First-principles data

formula; symmetry; case; method; number of vacant B sites left; number of vacant N sites left; number of atoms left out of place (interstitial, shifted or on another element's site); number of atoms that took a like atom's site; final distance of the struck atom from its site [Å]
BN (boron nitride); F4̄3m; B knock-on, individual trajectory, 184-atom cell, T = 0 K, struck atom bound to 4 N atoms and given 39.1 eV of kinetic energy, directed about 3° from [111] and 3° from the direction of a bonding partner, N atom 1.6 Å forward along the recoil axis at a lateral offset of 0.1 Å; r²SCAN molecular dynamics; 0.00; 1; 2; 0.00; 0.1